First-principles data

ScBi2AsSe4Te2 (Cm)
functional: rVV10
ΔH_f: -0.51 eV per atom

ordered In0.4Ga0.2Al0.4P (#119)
functional: optB86b-vdW
remark: doubtful: it includes the strain energy of another functional's geometry
ΔH_f: -0.41 eV per atom